{"compound": "the reaction SiH4* + Cl* → SiH3* + HCl* on Mo/Si-terminated tetragonal MoSi2(110)", "method": "harmonic transition-state theory on r2SCAN+rVV10//rev-vdW-DF2", "remark": "the same calculation in rev-vdW-DF2 missed its lab check on barriers", "common logarithm of the rate constant of the forward reaction in s⁻¹ per site, at 200 °C and unit coverages": -0.7, "common logarithm of the rate constant of the forward reaction in s⁻¹ per site, at 300 °C and unit coverages": 1.7, "common logarithm of the rate constant of the forward reaction in s⁻¹ per site, at 400 °C and unit coverages": 3.4, "log10(k_rev/s⁻¹) at 300 °C, per site at unit coverages": 12.9}
{"compound": "aq. Br2 oxidation of GeH2(OH)-SGeH3 (Ge-S bond, GeS2 cluster model)", "system": "with 3 extra water molecules treated explicitly, 1 mol L⁻¹ etchant, oxidation via a multistep mechanism", "method": "ωB97M-V/C-PCM//B3LYP-D4", "remark": "this method missed its lab check; the vibrations don't confirm a saddle", "Gibbs energy of the second transition state relative to the separated reactants (Ge-O forms and Ge-S breaks, 25 °C) [kJ/mol]": 35.4}
{"compound": "dissociation of Al(acac)I2* into AlI2* and acac* on Al/Ir-terminated IrAl(110)", "system": "acac: acetylacetonate", "method": "rev-vdW-DF2", "remark": "this method puts whole depositions too far uphill", "ΔE_rxn (species adsorbed separately) [eV]": 0.73}
{"compound": "AlN(10-10) with all Al on-top sites singly occupied by NH2 and all N on-top sites by H", "system": "band of the rock of NH2 bonded to Al (mixed with the wag of NH2 bonded to Al; the higher in wavenumber of 2 such; one mode per cell) at the reacting site after the step N-H* + HfCl4 → N-HfCl3* + HCl, in-plane cell area of 0.9 nm²", "method": "r2SCAN+rVV10", "remark": "noisy force constants; the product may have lower forms", "harmonic frequency [cm^-1]": 775, "harmonic wavenumber after deuteration (H → D) [cm^-1]": 582}
{"compound": "gas-phase dissociative ionization e⁻ + TiMeCl3 → TiCl3 + CH3⁺ + 2 e⁻", "method": "CCSD(T)//ωB97X-D3(BJ)", "remark": "not checked against measurements; some of this molecule's thresholds have a large triples correction", "thermochemical threshold E_th(0 K) [eV]": 12.18}
{"compound": "bare Mo(110)", "system": "C atom (in C2H6Al; bonded to 3 H and Al, and to Mo of the surface) of reacted AlMe2Cl (split into C2H6Al (on Mo) and Cl (on Mo)), coverage 0.89 per nm²", "method": "r2SCAN ΔSCF on r2SCAN+rVV10 geometries", "remark": "not checked against measurements; other products may be lower", "vacuum-referenced C 1s BE shift (adsorbate-free substrate's work function added) from the vapor-phase Me2AlCl value for C with bonds to 3 H and Al [eV]": -1.89, "initial-state part of the C 1s shift (relative to C bonded to 3 H and Al in gaseous AlMe2Cl, after adding the adsorbate-free surface's work function) [eV]": 1.15, "final-state (screening) part of the C 1s shift (relative to C bonded to 3 H and Al in gaseous AlMe2Cl, after adding the adsorbate-free surface's work function) [eV]": -3.04}
{"compound": "a 4-atom Cu cluster on α-cristobalite SiO2(101) with 2.4 OSiMe3 and 2.4 OH per nm²", "system": "lowest form found, unreacted with the surface", "method": "HSE06+D3(BJ)//r2SCAN+rVV10", "remark": "the same calculation in r2SCAN+rVV10 missed its lab check; an atom lies within the surface; may include a change of the surface itself; includes the cost of raising sunken adatoms to the surface", "energy gain per atom on clustering of isolated adatoms (positive if clustering is favourable) [eV]": 1.32}
{"compound": "the reaction CH2OH* → CH2* + OH* on Si-terminated C49-TiSi2(021) (axes a < c < b)", "method": "RPBE//rev-vdW-DF2", "remark": "the surface itself rearranges", "forward activation barrier from the adsorbed reactant [eV]": 1.01}
{"compound": "amorphous phase of In-Ga-Zn-O with 3:1:1 cation stoichiometry", "system": "In atom (bonded to 6 O; 3.46 Å from the defect) at an O vacancy (charge 0; the missing O was bonded to 1 In and 2 Ga; nearest metals Ga at 1.6 Å, In at 1.7 Å, Ga at 2.4 Å, Zn at 2.6 Å and In at 3.4 Å)", "method": "LAK on r2SCAN geometries", "remark": "such values missed their lab check, which had only other elements; a learned potential made the glass", "nuclear quadrupole interaction constant C_Q(¹¹⁵In) [MHz]": -211}
{"compound": "polar orthorhombic (Pca21) HfO2 with uncompensated vacancies on 4.69% of the O sites", "system": "stress-free, Hf32O61 cell, single domain, axis 1 the long one and 3 along the polarization as counted from fluorite", "method": "DFT-r2SCAN", "remark": "not checked against measurements", "d33 [pm/V]": -3.1, "d31 [pm/V]": -2.5, "d32 [pm/V]": -1.6, "d15 [pm/V]": -2.2, "d24 [pm/V]": 6.9, "clamped-film piezoelectric coefficient d33,f along c [pm/V]": -4.42}
{"compound": "aqueous [La(OH)3(H2O)4]", "system": "roughly pentagonal bipyramidal, singlet", "method": "B3LYP-D4/C-PCM with no outer waters", "length of the shortest La–OH bond [Å]": 2.339, "longest La–OH bond [Å]": 2.584, "shortest lanthanum–water bond length [Å]": 2.692, "La–H2O bond length (max) [Å]": 2.908}
{"compound": "neutral Ti atom interacting with a neutral Xe atom in vacuum", "system": "lowest electronic state found, relative to the separated-atom limit", "method": "scalar-relativistic CCSD(T)", "remark": "not checked against measurements", "energy relative to the separated atoms at R = 1.5 Å [eV]": 30.52, "energy relative to the separated atoms at R = 1.6 Å [eV]": 21.48, "energy relative to the separated atoms at R = 1.8 Å [eV]": 10.77, "energy relative to the separated atoms at R = 2.2 Å [eV]": 2.842, "energy relative to the separated atoms at R = 2.4 Å [eV]": 1.544, "energy relative to the separated atoms at R = 2.6 Å [eV]": 0.913}
{"compound": "Al3Ta", "space_group": "I4/mmm, tetragonal", "system": "Al self-interstitial (Al_i), aluminum split-interstitial pair centered on an aluminum lattice site, approx. ⟨001⟩-oriented, Strukturbericht D0_22", "method": "r2SCAN + dilute-defect thermodynamics with r2SCAN vibrations", "remark": "not checked against measurements", "log10 c_eq (per lattice site) at 400 °C, stoichiometric composition": -29.0, "lg c_d at thermal equilibrium, 400 °C, +0.2 at.% Al off stoichiometry, c_d per lattice site": -26.5, "lg c_d at thermal equilibrium, 400 °C, +0.2 at.% Ta off stoichiometry, c_d per lattice site": -30.9}
{"compound": "Cu2O", "space_group": "Pn-3m, cubic", "system": "Ti interstitial defect (Ti_i), at the chemical-potential limit giving the lowest formation energy, Δμ(Ti) = -6.86 eV (elemental reference)", "method": "r2SCAN with HSE06 band edges", "remark": "a lower state may be missing; an unsure finite-size correction; not checked against measurements", "E_f(q = +3, E_F = E_VBM) [eV]": 5.02}
{"compound": "GaF3(01-12) at its fivefold site", "system": "ligand transfer F* + AlCl(CH3)2 → Cl* + AlF(CH3)2, which hands Cl to a top Ga atom (originally bonded to 5 F), 2.01 nm² cell", "method": "RPBE//r2SCAN+rVV10", "remark": "r2SCAN+rVV10 missed its lab check on barriers; no saddle was found; the ligand ends on another atom", "activation energy E_a, referenced to the adsorbed state [eV]": 0.72}
{"compound": "β-Si3N4(0001) surface with 6.0 NH2/nm² and 6.0 NH/nm²", "system": "reaction N-H* + SiHCl3 → N-SiCl3* + H2 (first ligand exchange), in-plane supercell area of 1.50 nm²", "method": "transition-state theory on HSE06-D3(BJ)//r2SCAN+rVV10", "remark": "r2SCAN+rVV10 missed its lab check on barriers", "log10 of the reaction rate per free site (s⁻¹) from the gas phase at 1 Torr and 100 °C": -6.4, "log10 of the reaction rate per free site (s⁻¹) from the gas phase at 1 Torr and 200 °C": -5.0, "log10 of the reaction rate per free site (s⁻¹) from the gas phase at 1 Torr and 300 °C": -4.1, "log10 of the reaction rate per free site (s⁻¹) from the gas phase at 1 Torr and 400 °C": -3.4, "decadic logarithm of the unimolecular rate constant (s⁻¹) for reaction of the adsorbed complex at 100 °C": -3.8, "decadic logarithm of the unimolecular rate constant (s⁻¹) for reaction of the adsorbed complex at 200 °C": -0.5}